| Formula | Symmetry | lab value | Method | Result |
|---|---|---|---|---|
| LuSi | Cmcm | - | vdW-DF-cx | average volume per atom 19.5 Å³ per atom |
| calcium acetylide | I4/mmm, No. 139 | a = 3.89, c = 6.38 Å (I, tetragonal) | BEEF-vdW | lattice constant a 3.921 Å; cell length c 6.412 Å |